Simulation summary

When a-In-Ga-Zn-O with an In:Ga:Zn atomic ratio of 5:1:6 is calculated with r²SCAN (remark: a learned potential made the glass), the electronic dielectric constant ε_∞ is 4.39 and the density is 6.14 g/cm³.
We ran ωB97M(2) with measured sublimation enthalpies and rev-vdW-DF2's formation energy of the solid on the reaction Al(CH3CH(CH2)CH3)3(g) + Ir(acac)(CO)2(g) → IrAl(s) + CH3C(O)CHCCH2(g) + 2 CH3C(CH2)CH3(g) + CH3CCH(g) + 3 CO(g) + 4 H2(g) (acac: acetylacetonate) (remark: the same calculation in ωB97M-V missed its lab check) and found that its heat of reaction at 298 K (ΔH) is 6.76 eV.
We ran r²SCAN on an O atom (bonded to 1 In, 1 Ga and 1 Zn; 3.19 Å from the defect) at interstitial H (charge -1; as H on metal; nearest metals Zn at 1.7 Å, Zn at 1.7 Å, Zn at 2.6 Å, Zn at 2.8 Å and Zn at 3.3 Å) in a-InGaZnO4 (remark: not checked against measurements; a learned potential made the glass; usually not the lowest form at this charge; includes a lasting rearrangement of the glass; without the cell's charged background, about 0.2 eV higher per unit of positive charge; with the core hole its sign may differ) and found that its O 1s BE shift (initial state only) vs. mean O BE of the defect-free film is -0.40 eV and its initial-state ΔBE(O 1s) vs. the same atom without the defect is 0.03 eV.
When a slab model of the tetragonal HfO2 (110) surface (P42/nmc, free-standing, 6 cation layers) (indexing cell: 3.6 × 3.6 × 5.2 Å, surface substitution: O → 2 F, count on each face: 1 per 26 Å² cell) is calculated with HSE06 on r2SCAN+rVV10 geometries (remark: not checked against measurements; it may have no barrier to the lower form; the bare film was held to its symmetry; only metastable), the E(products) − E(reactants) per O replaced by 2 F when the clean slab reacts with HF and liberates H2O is -2.505 eV and the IP − IP_bare (each from the bulk valence band edge and averaged over both faces) is 0.39 eV.
We ran HSE06-D3//r2SCAN+rVV10 on BuSH adsorbed on Si(100)-(2×1), with one Cl on each dimer atom (non-dissociative adsorption, θ = 0.85 nm⁻²) (remark: not checked against measurements) and found that its E_ads (negative for stable adsorption) is -0.39 eV.
When a substrate-free ultrathin film of anatase-type TiO2 (parent space group I41/amd, (112) orientation, 6 cation layers) (29 Å² surface cell, 3 H2O added to each of the top and bottom faces) is calculated with one-shot HSE06 on r2SCAN+rVV10 orbitals and geometries (remark: not checked against measurements; these methods wrongly put other TiO2 phases below rutile), the E_rel (refs. bulk P42/mnm rutile and free H2O, 0 K) is -230.4 meV per cation and the bulk energy difference ΔE (parent crystal minus P42/mnm rutile) is -90.5 meV per cation.
We ran r²SCAN on L12 Al3Lu in Pm-3m, No. 221 (remark: not checked against measurements) and found that its open-sheet share of the Fermi surface area is 65 % and its closed electron pockets, proportion of FS area is 34 %.
We ran HISS on V_O defect in amorphous In2O3 (E_F at CBM, ½O2 as reference state, 180-atom structure no. 4) (remark: a learned potential made the glass; not checked against measurements; the highest saddle's energy is only estimated) and found that its sum of the lowest formation energy and the long-range migration barrier, charge +2 is 3.05 eV.
We ran RPBE ΔSCF on r2SCAN+rVV10 geometries on an O atom (in CH3O; bonded to C, and to 3 Mo of the surface) of the adsorbed product of the step MeOH → OMe* + H* (MeOH dissociates at a bond to H) on Mo(110), with half a layer of O in threefold hollows (2×1) (coverage 0.89 per nm²) (remark: not checked against measurements; the product may have lower forms) and found that its core-level O 1s binding-energy shift (relative to O bonded to H and C in gaseous MeOH, after adding the adsorbate-free surface's work function) is -2.20 eV.
When W in Im-3m, No. 229 is calculated with PBEsol + non-self-consistent spin-orbit coupling on rescaled r2SCAN geometries (remark: not checked against measurements), the bulk ballistic G/A along [111] (T = 300 K) is 0.869 ×10¹⁵ S/m².
When a surface Si atom (bonded to 4 Ni and Si, and to Si of the adsorbate; 0.1 Å above the adsorbate-free surface's top heavy atom) beside intact adsorbed SiMeCl3 on clean NiSi(010) slab (Miller indices referred to the Pnma cell with b shortest) (surface concentration Γ = 0.89 nm⁻²) is calculated with r2SCAN on r2SCAN+rVV10 geometries (remark: the thin slab distorts; the surface is metastable, as it has a lower form; at best metastable, as a reacted form is lower), the ground-state partial charge on Si from Bader analysis is 0.42 e and the QTAIM charge of Si in the presence of the core hole, including the hole's charge is -0.65 e.
We ran ωB97M-V//ωB97X-D3(BJ) on the gas-phase dissociation TaCl5(py)⁻ → TaCl5⁻ + pyridine (py: pyridine) (remark: not checked against measurements) and found that its dissociation energy at 0 K is 0.93 eV.
We ran transition-state theory on r2SCAN+rVV10 on the reaction Ru(dmbd)(CO)3 → Ru(CO)3* + dmbd* (Ru(dmbd)(CO)3 = tricarbonyl(2,3-dimethylbutadiene)ruthenium) at a full inhibitor layer of butanethiol (bound by BuSH → C4H9S* + ½ H2; 5.6 per nm²), less one molecule per cell, on clean TiN (100) facet (surface cell area 1.78 nm², p = 10 Pa) (remark: not checked against measurements; from a constrained structure, not a true saddle; its electronic state is in doubt; the inhibitors move aside, over an unknown barrier; the reference layer relaxed to a lower form; with estimated vibrations) and found that its log10 of the frequency factor for reaction of the adsorbed molecule in s⁻¹ at 250 °C is 11.1 and its log10 of the rate constant from the adsorbed state in s⁻¹ at 250 °C is -34.2.
We ran harmonic transition-state theory on RPBE//rev-vdW-DF2 on the reaction Ru(chd)(CO)3* + O* → Ru(CO)3* + cyclo[CH(O)CH2CH2CHCHCH]* on Ru(10-15) (chd: 1,3-cyclohexadiene) (remark: the barrier may be far too high, as the path may not begin at the reactant's lowest pose; only an estimate, as no saddle converged) and found that its log10 of the forward rate constant in s⁻¹ at 200 °C, per site at unit coverages is -12.4, its log10 of the forward rate constant in s⁻¹ at 300 °C, per site at unit coverages is -7.4, its log10 of the forward rate constant in s⁻¹ at 400 °C, per site at unit coverages is -3.9 and its log10 of the reverse rate coefficient in s⁻¹ per surface site at 300 °C, for unit coverages of the reacting species is -11.8.
We ran scalar-relativistic r2SCAN on an isolated neutral Mo–I atom pair (state: lowest found, energy reference: free atoms) (remark: not checked against measurements) and found that its interaction energy ΔE_int at 2.4 Å is -2.471 eV.
When Mn on Ga's site in β-Ga2O3 in C2/m (charge +1, spin 3/2, on the Ga site with 6 O at a mean 2.00 Å, about Cs symmetry, nucleus: Mn with 6 O at 1.87 to 1.97 Å, part of the defect and with the most spin) is calculated with HSE (remark: transition-metal guests' couplings missed their lab check; the orbital term is left out, and may be large), the smallest-magnitude principal value of the ⁵⁵Mn hyperfine tensor is -115 MHz, the ⁵⁵Mn principal HFCC A_ii (intermediate in magnitude) is -126 MHz, the largest-magnitude principal value of the ⁵⁵Mn hyperfine tensor is -128 MHz and the ⁵⁵Mn A_iso (core-polarisation contribution) is -258 MHz.
We ran rev-vdW-DF2 on AlH2(CH3)* ⟶ AlH(CH3)* + H* at the Al-terminated (110) facet of γ-phase TiAl (remark: this method puts whole depositions too far uphill) and found that its reaction energy for separately adsorbed reactants and products is -0.42 eV.
We ran B3LYP-D4/C-PCM on the first transition state in the aqueous oxidation of the Si-Si bond of SiH(OH)-Si on an edge of a ten-atom cage cut from silicon and capped with H, as on a (100) face (a cluster model of silicon) by HO2⁻ (3 further explicit waters, etchant at 1 mol/L, multistep oxidation; at this point: Si-O forms) and found that its r(Si–Si_leaving) is 2.352 Å, its imaginary frequency magnitude is 130 1/cm, its length of the partially formed Si-O bond is 2.399 Å and its angle θ between the incipient bond and the bond to the leaving group (LG) is 78 °.
We ran harmonic transition-state theory on optB88-vdW//rev-vdW-DF2 on the elementary step *BH → *B + *H on Ir(111) (remark: the same calculation in rev-vdW-DF2 missed its lab check on barriers) and found that its log₁₀ of the forward rate constant k_f (s⁻¹) at 200 °C is 8.2, its log₁₀ of the forward rate constant k_f (s⁻¹) at 300 °C is 9.1, its log₁₀ of the forward rate constant k_f (s⁻¹) at 400 °C is 9.6 and its log10 of the reverse rate coefficient in s⁻¹ per surface site at 300 °C, for unit coverages of the reacting species is 11.4.
When the reaction H2O(g) → OH* + H* (dissociative adsorption) at the two atoms of one dimer (bare As and bare As) on GaAs (001) (clean, c(4x4) beta reconstruction) (central dimer of the block, 1.28 nm² surface cell) is calculated with r2SCAN+rVV10, the ΔE_ZPE of the intrinsic activation barrier (adsorbed state → TS) is -0.13 eV, the zero-point correction to E_TS, with the separated reactants as the zero of energy is -0.08 eV, the ΔZPE_ads before reaction is 0.04 eV and the change in the product's energy relative to the separated reactants on including ZPE is -0.03 eV.
When an N atom (in C7H13HfN2; bonded to 2 C and Hf; accepting an H bond from O) of the adsorbed product of the step O-Hf(C5H5)(NMe2)2* + NH3 → O-Hf(C5H5)(NH2)(NMe2)* + HNMe2 (earlier: HfCp(NMe2)3 binds at O-H and loses NMe2 as HNMe2) on OH-terminated α-cristobalite SiO2(101) bearing 4.9 single Si–OH groups per square nanometer (surface concentration Γ = 0.61 nm⁻²) is calculated with r2SCAN on r2SCAN+rVV10 geometries (remark: the product may have lower forms), the ground-state partial charge on N from Bader analysis is -1.28 e, the QTAIM charge of N in the presence of the core hole, including the hole's charge is -1.20 e and the gain in QTAIM electron population of the adsorbate due to the core hole (exaggerates the charge transfer) is 0.13.
When the gas-phase dissociation SbBr⁻ → Sb⁻ + Br is calculated with ωB97M-V//ωB97X-D3(BJ) (remark: not checked against measurements), the dissociation energy at 0 K is 3.13 eV.
When a C atom (in C2H6N; bonded to 3 H and N; one of 2 alike) of reacted Sn(NMe2)4 (split into C6H18N3Sn (on Co and Si) and C2H6N (on Si)) on clean CoSi2(111) surface with Si–Co–Si trilayer termination (surface concentration Γ = 0.91 nm⁻²) is calculated with r2SCAN ΔSCF on r2SCAN+rVV10 geometries (remark: not checked against measurements; other products may be lower), the C 1s binding energy shift with respect to C bound to 3 H and one N in gas-phase TDMASn after adding the work function of the adsorbate-free surface is -0.37 eV, the ΔE_initial(C 1s) relative to C bonded to 3 H and N in Sn(NMe₂)₄(g), after adding the work function Φ of the adsorbate-free surface is 1.61 eV and the final-state (screening) part of the C 1s shift (relative to C bonded to 3 H and N in gaseous Sn(NMe2)4, after adding the adsorbate-free surface's work function) is -1.98 eV.
We ran RPBE//r2SCAN+rVV10 on the reaction Sc(C2H5)* + 2 F* → Sc vacancy + ScF2(C2H5)(g) at a top Sc atom (originally bonded to 5 F) on fivefold-coordinated site on ScF3(100) (surface unit cell of 1.62 nm²) (remark: not checked against measurements; the vacancy's form may be peculiar to r2SCAN+rVV10) and found that its etch product desorption energy is 3.93 eV.